TM predicts that a neutral vacancy on the lithium sublattice (V(Li)) in O3-LiMoO2 (supercell size: 28 atoms, reference: pure elements) (remark: doubtful: it includes the strain energy of another functional's geometry) has a defect formation energy of 2.37 eV.

r2SCAN predicts that a neutral vacancy on the oxygen sublattice (V(O)) (4-fold site) in Sr2InSbO6 (C2/m) (supercell size: 30 atoms, reference: pure elements) has a defect formation energy of 4.13 eV.

SevenNet-0 (machine-learned potential) gives a neutral vacancy on the selenium sublattice (V(Se)) (site 2 of 5) in Zr4SnSe5Te5 (P3m1) (supercell size: 45 atoms, reference: pure elements) (remark: doubtful: it includes the strain energy of another functional's geometry) a defect formation energy of 2.26 eV.

PBEsol gives neutral antisite sulfur on the magnesium sublattice (S(Mg)) in MgZn2SSe2 (I-4m2) (supercell size: 54 atoms, reference: pure elements) a defect formation energy of 4.05 eV.

mBEEF predicts that a neutral vacancy on the tungsten sublattice (V(W)) (site 2 of 3) in NbW3Se7Te (P3m1) (supercell size: 48 atoms, reference: pure elements) (remark: doubtful: it includes the strain energy of another functional's geometry) has a defect formation energy of 3.23 eV.

HSE06 predicts that neutral antisite gold on the magnesium sublattice (Au(Mg)) in Ca3Mg2Au3 (P63/mcm) (supercell size: 32 atoms, reference: pure elements) (remark: doubtful: it includes the strain energy of another functional's geometry) has a defect formation energy of -0.22 eV.

MACE-MPA-0 (machine-learned potential) gives a neutral yttrium interstitial (Y(i)) in Y8CGe3Te4 (R-3m) (supercell size: 32 atoms, reference: pure elements) a defect formation energy of 1.88 eV.

PET-OMat-S (machine-learned potential) predicts that neutral antisite magnesium on the aluminum sublattice (Mg(Al)) in MgAg6Al (P4/mmm) (supercell size: 32 atoms, reference: pure elements) has a defect formation energy of -0.39 eV.

HSE06 predicts that neutral antisite lanthanum on the gallium sublattice (La(Ga)) in La2Ga2Sn (P4/mbm) (supercell size: 30 atoms, reference: pure elements) (remark: doubtful: it includes the strain energy of another functional's geometry) has a defect formation energy of 2.34 eV.

HSE06 predicts that a neutral vacancy on the tantalum sublattice (V(Ta)) in potassium tantalate (Cmmm) (supercell size: 40 atoms, reference: pure elements) (remark: doubtful: it includes the strain energy of another functional's geometry) has a defect formation energy of 14.49 eV.

PBEsol predicts that a neutral Pd-on-Au antisite in Pd5AuIn4 (P4/mmm) (40-atom cell, from the pure elements) has a defect formation energy of 0.00 eV.

r2SCAN predicts that neutral antisite chromium on the lithium sublattice (Cr(Li)) in a sheet of LiCrBr4 (supercell size: 36 atoms, reference: pure elements) has a defect formation energy of 1.53 eV.